{"formula": "orthorhombic molybdenum disilicide", "sg": "No. 62", "xc": "r²SCAN", "current spin polarization (I_maj − I_min)/(I_maj + I_min) [%]": 0.00, "min. plasma freq. over all directions [eV]": 1.37, "maximum directional plasma frequency ω_p,max [eV]": 1.66, "ρλ [10⁻¹⁶ Ω m²]": 95.7, "ρλ along the best axis [10⁻¹⁶ Ω m²]": 84.4, "product of bulk resistivity and mean free path along the least favourable axis [10⁻¹⁶ Ω m²]": 103.5}